Simulation summary

## Zr$_{2}$Ir$_{6}$B (Fm$\bar{3}$m), (3 1 1) face
r2SCAN meta-GGA results
surface formation energy: 3.0 J/m²

## CaV3O7 (Pnma)
r2SCAN+U results
computed minimum vertical gap between the valence and conduction bands: 2.34 eV

## RbAu$_{3}$Se$_{2}$ (P$\bar{3}$m1)
r2SCAN meta-GGA results
ε$_{∞}$ (r2SCAN): 6.59

## Mg$_{2}$Si$_{5}$N$_{8}$ (Cc)
r2SCAN meta-GGA results
shear modulus μ: 112 GPa
elastic modulus: 274 GPa